First-principles data

Sc5SbTe4 (R-3m) by r2SCAN+rVV10 => bulk elastic modulus 71 GPa